Calculated properties

1. pristine Co(0001), B atom (in B2H5; bonded to 3 H and B, and to 3 Co of the surface) of the adsorbed product of the step B2H6 → H* + B2H5* (B2H6 dissociates at its B-H bond), adsorption density 1.19 nm⁻²: PBEsol ΔSCF on r²SCAN+rVV10 geometries (remark: its lab check passed, but had no case like this; the product may have lower forms) B 1s core-level binding energy relative to EF (calibrated against one experimental peak) 189.79 eV
2. non-crystalline Ga-Zn oxide of metal composition Ga:Zn = 1:1, O atom (bonded to 1 Ga and 2 Zn; 2.13 Å from the defect) at an O vacancy holding two H (charge +2; as one H on metal and a hydroxyl; the missing O was bonded to 2 Ga and 1 Zn; nearest metals Ga at 1.5 Å, Zn at 2.4 Å, Ga at 2.5 Å, Zn at 3.1 Å and Zn at 3.3 Å): r2SCAN (remark: not checked against measurements; a learned potential made the glass; without the cell's charged background, about 0.2 eV higher per unit of positive charge; with the core hole its sign may differ) initial-state O 1s core-level binding energy shift relative to the O average in the defect-free film 0.07 eV, ΔEB(O 1s, initial state) with respect to the same site in the defect-free cell 0.62 eV
3. intermediate of the gas-phase ligand exchange MnCp2 + AlCl3 → MnCpCl + AlCpCl2, sextet, with both the old and the new bonds: ωB97X-D3(BJ) (remark: a ground state's spin is unsure) S − S(separated reactants) at 298 K and 1 bar -172.2 J/(mol K)
4. initially bare TiN(100), with N replaced by O at 8.4 per nm², recoil ejection of TiO from the surface, one trajectory at a recoil energy of 10.32 eV, collective outward-normal kick to TiO including bridging ligands, 2 Ti-N, 2 Ti-O and 4 O-Ti surface bonds, Ti 0.36 Å below the highest atom, 0.71 nm² cell, 0 K: r²SCAN molecular dynamics out-of-plane translational kinetic energy of the TiO group at time 110.12 fs 0.76 eV, out-of-plane translational kinetic energy of the TiO group at time 149.42 fs 0.43 eV, out-of-plane translational kinetic energy of the TiO group at time 197.08 fs 0.31 eV
5. gas-phase reaction Ir(hfac)(CO)₂ + SiH₂Cl₂ → Ir(SiH₂Cl)(hfac)Cl(CO)₂, hfac: hexafluoroacetylacetonate: ωB97X-D3(BJ) Hirshfeld stockholder charge of the first reactant's iridium atom 0.10 e, Si–Cl bond length (reacting bond, second reactant) 2.04 Å, Mayer bond index for the Si-Cl bond that reacts in the second reactant 1.18, q(Si) (Hirshfeld, second reactant) 0.35 e
6. amorphous SiO2 with 4.1 F per nm², ligand transfer F* + Zn(CH3)2 → CH3* + ZnF(CH3), which hands CH3 to a top Si atom (originally bonded to 3 O and 1 F), 1.45 nm² cell: RPBE//r²SCAN+rVV10 (remark: r2SCAN+rVV10 missed its lab check on barriers; one patch of a glass that a learned potential made; the surface is metastable, as it has a lower form) E(TS) − E(adsorbed state) 1.44 eV, transition-state energy relative to the separated reactants 1.76 eV, reverse barrier from the adsorbed products 1.44 eV, overall barrier including desorption (largest rise from any state to a later one) 1.76 eV
7. m-ZrO₂, native oxygen interstitial paired with a tantalum substitutional on zirconium, charge 0, spin 1/2, about C1 symmetry, nucleus: O with 1 O at 2.03 Å and 3 Zr at 2.10 to 2.21 Å, 2.03 Å from the atom with the most spin: PBEsol on HSE06 geometries (remark: this charge is never the stable one) isotropic hyperfine parameter a for ¹⁷O -33.8 MHz, ¹⁷O dipolar hyperfine coupling T (A∥ = a_iso + 2T) -63.1 MHz, nuclear quadrupole coupling constant of ¹⁷O -4.03 MHz, atomic spin population (Voronoi partitioning) 0.393 electrons
8. tetragonal SrTiO₃ [I4/mcm], platinum substitutional on titanium, charge -1, spin 1/2, about C1 symmetry, nucleus: Pt with 6 O at 2.00 to 2.17 Å, part of the defect and with the most spin: DD-PBE0 on HSE06 geometries (remark: some of the distortion may be the host's own) atomic spin population (Voronoi partitioning) 0.587 electrons
9. (111)-oriented aluminum with 1.2 × 10¹⁴ bromine atoms/cm² added to its bare surface, recoil ejection of AlBr from the surface, whole AlBr group kicked along the outward surface normal, 6 Al–Al bonds to the surface, group's Al atom 2.37 Å below the topmost atom, 0.83 nm² cell, 0 K: PBEsol on r²SCAN geometries (remark: the same calculation in r2SCAN missed its lab check on differences between elements' cohesive energies) energy required to fully detach neutral AlBr without re-optimisation of either fragment 2.64 eV
10. α-phase Al₂O₃(0001) surface after hydroxylation, with an areal density of bridging OH of 15.3 nm⁻², reaction O-H* + O-AlMe2* → (O)2AlMe* + CH4 (later ligand exchange; following O-H* + AlMe3 → O-AlMe2* + CH4; the grafted Al is bonded to one O and one OH of the surface), surface supercell of 1.37 nm²: HSE06-D3(BJ)//r²SCAN+rVV10 (remark: not checked against measurements) reaction energy to separated products at the most favorable site found -1.55 eV
11. (111) facet of SrF₂, reaction Sr* + 2 F* + 2 HCOOH(g) → Sr vacancy + Sr(HCOO)2(g) + 2 HF(g) at a top Sr atom (originally bonded to 7 F), cell area 1.29 nm²: rev-vdW-DF2//r²SCAN+rVV10 (remark: r2SCAN+rVV10 missed its lab check on which materials etch) overall reaction energy per removed atom 5.56 eV
12. CuAl₂ [I4/mcm], randomly distributed substitutional Re on Cu sites, c = 11.9/100 per lattice site, or 36% relative to Cu sites only: PBEsol (remark: not fully relaxed) typical Re–Re nearest-neighbor distance 3.68 Å, typical dNN(Re→Cu) 2.55 Å, typical dNN(Re→Al) 2.54 Å, typical Cu–Cu nearest-neighbor distance 2.41 Å, typical dNN(Cu→Al) 2.53 Å, typical Al–Al nearest-neighbor distance 2.79 Å
13. bixbyite In₂O₃, silicon substitutional on indium paired with an aluminum substitutional on indium, charge +1, C1 symmetry, atom: the defect's Si, with 4 O as neighbours: r2SCAN (remark: the structure may be metastable in r2SCAN; the defect has a further local mode, which wasn't calculated) maximum eigenvalue of the atom's 3×3 on-site Hessian block (all other atoms frozen) 38.1 eV/Å², middle eigenvalue of the on-site force-constant matrix with all other atoms held fixed 31.2 eV/Å², on-site force constant along the softest direction (all other atoms fixed) 28.0 eV/Å²
14. addition channel of the gas-phase MoO₂Br₂ + H₂S reaction leading to MoO(OH)(SH)Br₂: ωB97X-D3(BJ) Hirshfeld partial charge on Mo in the reaction product 0.78 e
15. Fd-3m silicon host with zinc impurities at 3.12% occupancy of the Si site (1.5×10²¹ cm⁻³), periodic neutral impurities, r2SCAN lattice of the undoped host, spin-orbit coupling neglected: TASK on r²SCAN geometries (remark: not checked against measurements) dopant scattering strength for holes 0.32 eV from the band edge at scattering vector 0.82 Å⁻¹, as rms matrix element times cell volume 200 eV Å³
16. the aqueous equilibrium [Pb(C2H3O2)(H2O)3]⁺ ⇌ [Pb(C2H3O2)(OH)(H2O)] + H2O + H⁺, ligand, in any protonation state: acetate: ωB97M-V/SMD//B3LYP-D4 with 12 explicit outer waters plus a DLPNO-CCSD(T) correction found without them (remark: the same calculation in ωB97M-V/SMD missed its lab check; the method's mean absolute error on like measurements is 1.9 log units) pK_a at 25 °C 7.1
17. amorphous oxide with a metal composition of In:Ga:Zn = 4:1:1, O atom (bonded to 3 In at 2.11 Å), no defects, quench #5: r2SCAN (remark: such values missed their lab check; a learned potential made the glass) nuclear quadrupole coupling constant C_Q of ¹⁷O 3.48 MHz, EFG tensor asymmetry 0.53
18. chlorinated HfO₂(1̄11) (monoclinic) with 2.3 terminal Cl and 6.9 bridging Cl per square nanometre, one impact of a neutral 15 eV Ar atom, incident along the normal, aimed at a point 0.1 Å from the highest Hf atom, on a line that passes 0.10 Å from Hf at the top and 1.27 Å from O 1.5 Å below the top, slab at 0 K: PBEsol molecular dynamics (remark: not checked against measurements; one trajectory, not a mean) largest depth attained by Ar along the inward normal from the uppermost host atom (negative above it) -1.69 Å, greatest recoil energy of any of the slab's atoms 3.57 eV
19. Mo/o-HfO₂/Mo stack in short circuit ((001)-oriented Pca2_1 film, (110)-oriented metal), 8 cation planes thick, bcc Mo strained to fit the film, abrupt single-domain model, polarization counted from cubic fluorite, with 1/2 O removed for each outermost cation at its top interface, polarized toward the top interface: r²SCAN+rVV10 (remark: not checked against measurements) normal component of the electric field within the film (negative if directed against the polarisation) -4.4 MV/cm
20. MoC [P6̄m2], silver in an interstitial position: optB86b-vdW on r²SCAN geometries (remark: not checked against measurements; it pushes an atom of C off its site) heat of solution of Ag from bulk silver 11.23 eV
21. solid In(C8H18PS2)3 (C8H18PS2 has SMILES CC(C)CP(=S)([S-])CC(C)C), crystal of discrete molecules packed in R3̄, 2 f.u. in the primitive cell: rev-vdW-DF2 average In–S bond length 2.652 Å, shortest intermolecular d(S···H) 2.77 Å, shortest intermolecular H···H distance 2.25 Å, shortest intermolecular d(C···H) 2.96 Å
22. elementary step AlH(CH₃)₂* → Al(CH₃)₂* + H* on NiAl(110) (Al/Ni termination) precovered with 3.0 ethylcyclopentadienyl (EtCp) per nm², A = 1.64 nm²: harmonic transition-state theory on rev-vdW-DF2 (remark: this method missed its lab check on clean surfaces' barriers; the layer rearranges into a higher form than its reference, and a lower one may exist; any barrier to entering the layer is left out) log10 of the probability of reaction per impinging gas molecule at 300 °C, provided the layer does not block it 0.0
23. Ga DB (N_3 back-bonds) with added O, SiO₂ on polar Al₀.₂₅Ga₀.₇₅N, near-interface, 0.6 Å deep in Al₀.₂₅Ga₀.₇₅N, measured from interface 1, its cation face (0001) adjoining SiO₂: TASK (remark: one site in one model; a metastable level in HSE06; a lower structure may be missing; the passivant also bonds to other atoms; the same calculation in HSE06 missed its lab check) E(0/-1) − EV, with EV of Al₀.₂₅Ga₀.₇₅N 0.47 eV
24. supported Co_4 cluster on bare α-MoO₃(010), not reacted with the substrate: PBEsol (remark: the same calculation in r2SCAN+rVV10 missed its lab check; may include a change of the surface itself; an atom lies within the surface; the flat form isn't level) relative energy of the upright or heaped isomer with respect to the flat-lying isomer 0.28 eV